Calculated properties

| crystal | space group | case | method | lowest zone-centre optic mode frequency (negative when imaginary) [1/cm] |
|---|---|---|---|---|
| Te (tellurium) | R-3 | under 0.5 GPa | r²SCAN | 63.04 |